Simulation summary

* HNMe2 adsorbed on bare NiSi(010), in the setting Pnma, whose b is the shortest axis, coverage 0.89 × 10¹⁴ cm⁻², molecular state: vdW-DF2 (remark: the thin slab distorts; the surface is metastable, as it has a lower form) shortest N_ads–Si_surf bond distance 2.08 Å
* OH-terminated amorphous HfO2 (6.7 OH nm⁻²), MoCl5 adsorbed on a full inhibitor layer of butylphosphonic acid (bound by BuPO3H2 + OH* → PC4H10O3* + H2O; 3.3 per nm²), less one molecule per cell,, 1.19 nm² supercell, gas pressure 10 Pa: transition-state theory on optB88-vdW//r²SCAN+rVV10 (remark: not checked against measurements; one patch of a glass that a learned potential made; with estimated vibrations) log10(equilibrium coverage) of the molecularly adsorbed species at 400 °C, as a fraction of sites and with reactions neglected -4.3